| crystal | system | theory | largest F-Hf-O angle [degrees] |
|---|---|---|---|
| gaseous HfF3(OH)⁻ | doublet, anion of: trifluoro(hydroxo)hafnium | ωB97X-D3(BJ) | 134 |